DFT results

Calculations on Rb₂K₃NaF₆ [C2, monoclinic] with r2SCAN+D3(BJ) (remark: doubtful: it includes the strain energy of another functional's geometry) yield an energy of formation of -2.9 eV/atom. With PET-OMAD-S (machine-learned potential), we obtain for NbMo₃ [P4/mmm, tetragonal] an energy of formation of -0.1 eV/atom. Calculations on Y3O4Br [P4/mmm] with MACE-MPA-0 (machine-learned potential) yield an energy of formation of -3.3 eV/atom. Calculations on LaRu₂Sb₂ [I4/mmm, tetragonal] with WC yield an energy of formation of -0.4 eV/atom. With hybrid DFT (HSE06), we obtain for Ba₂CaCdC₄O₁₂ [Pm, monoclinic] (remark: doubtful: it includes the strain energy of another functional's geometry) an energy of formation of -2.1 eV/atom. With MACE-MPA-0 (machine-learned potential), we obtain for Tl3InP2Bi2 [C2] an energy of formation of 0.1 eV/atom. With DFT (LDA), we obtain for Hg2SnSiP4 [I-4] (remark: doubtful: it includes the strain energy of another functional's geometry) an energy of formation of -0.1 eV/atom. With DFT-PBEsol, we obtain for Ba₂PtH₄ [I4/mmm, tetragonal] an energy of formation of -0.6 eV/atom. Calculations on MnCu₄In [F-43m, cubic] with RPA@PBEsol (remark: doubtful: it includes the strain energy of another functional's geometry) yield an energy of formation of -0.1 eV/atom. Calculations on Sr2Zn2In2GaPb3 [C2] with DFT (r2SCAN) yield an energy of formation of -0.3 eV/atom. With hybrid DFT (HSE06), we obtain for SrGeBr [R-3m, rhombohedral] an energy of formation of -1.4 eV/atom. With DFT (r2SCAN), we obtain for ordered In₀.₂₅Ga₀.₇₅As [P3m1, trigonal] an energy of formation of -0.4 eV/atom. Calculations on LaRh₂Si₂C [I4/mmm, tetragonal] with MS0 yield an energy of formation of -0.8 eV/atom. Calculations on Sr2AgAuO4 [C2/m] with r2SCAN+D4 yield an energy of formation of -1.7 eV/atom. Calculations on BeCd3S2Se2 [R3m] with SG4 (remark: doubtful: it includes the strain energy of another functional's geometry) yield an energy of formation of -0.5 eV/atom. Calculations on ordered BeCl₁.₅I₀.₅ [Cm, monoclinic] with PET-MAD-S 1.6+D3(BJ) (machine-learned potential) yield an energy of formation of -1.5 eV/atom. Calculations on MgPtO3 [R3c] with hybrid DFT (HSE06) yield an energy of formation of -1.4 eV/atom. With DFT-PBEsol, we obtain for Na₂LiAc₃Sb₃H₃ [R32, rhombohedral] an energy of formation of -0.8 eV/atom. Calculations on InAl₂As₂P [P3m1, trigonal] with PBEsol+D3 yield an energy of formation of -0.4 eV/atom. With DFT-PBEsol, we obtain for Pb2AlNbO6 [Pmm2] an energy of formation of -2.2 eV/atom. With DFT-PBEsol, we obtain for CSi₉ [I-4, tetragonal] an energy of formation of 0.1 eV/atom. In experiments on TaAl (phase not stated), the formation enthalpy is -19.2 kcal/mol (298 K). With hybrid DFT (HSE06), we obtain for TaAl [P-6m2, hexagonal] an energy of formation of -0.3 eV/atom. Calculations on ordered Sn₀.₅Si₀.₁₂₅Ge₀.₃₇₅ [Cm, monoclinic] with BEEF-vdW (remark: doubtful: it includes the strain energy of another functional's geometry) yield an energy of formation of 0.1 eV/atom. With hybrid DFT (HSE06), we obtain for Cd₃HgZn₂Te₃Se₃ [Cm, monoclinic] an energy of formation of -0.6 eV/atom. Calculations on AuInSe₂ [P1, triclinic] with DFT (LDA) (remark: doubtful: it includes the strain energy of another functional's geometry) yield an energy of formation of -0.2 eV/atom. With hybrid DFT (HSE06), we obtain for La₃SnO [Pm-3m, cubic] (remark: doubtful: it includes the strain energy of another functional's geometry) an energy of formation of -1.6 eV/atom. Calculations on LaGa₆ [P4/mmm, tetragonal] with hybrid DFT (HSE06) yield an energy of formation of -0.4 eV/atom. With DFT (r2SCAN), we obtain for CsPbGaCl₆ [P312, trigonal] an energy of formation of -1.5 eV/atom. With r2SCAN+D3(BJ), we obtain for In₂AsPSe₈ [P1, triclinic] an energy of formation of -0.3 eV/atom. Calculations on Zr₃Ir₆FeCo₂ [C2/m, monoclinic] with hybrid DFT (HSE06) (remark: not the ground state; doubtful: the cell isn't fully relaxed) yield an energy of formation of -0.7 eV/atom. Calculations on Zr2TaSe4Te2 [P3m1] with BEEF-vdW yield an energy of formation of -1.0 eV/atom. With DFT (r2SCAN), we obtain for Ti₆WO₁₂ [R-3, rhombohedral] an energy of formation of -3.0 eV/atom.